* Zn2TlKAs2 (space group P-3m1), in the KTlZn2P2 lattice: DFT (PBEsol) (remark: doubtful: the gap is so narrow that the bands may be inverted) CBM effective mass 0.28 mₑ
* Ni4Ti3 (space group I4/mmm): r2SCAN+rVV10 formation energy -0.32 eV/atom
* TiSi3O8 (space group P2/m), +1% equibiaxial strain in (001): optB86b-vdW (remark: doubtful) CBM effective mass 1.14 mₑ
* Ca2YSe3 (space group P-3m1): r2SCAN meta-GGA formation energy -2.22 eV/atom
* MoSr2O5 (space group I4mm): AM05 mean atomic volume 16.2 A^3/atom
* Co3As (space group Pm-3n): HSE06 hybrid DFT calculated band gap 0.00 eV
* CrTe2 (space group C2/m), ferromagnetic alignment: mBEEF calculated band gap 0.00 eV
* TiHfAsP (space group P63mc): PET-MAD-S 1.6 (machine-learned potential) bulk modulus B 127 GPa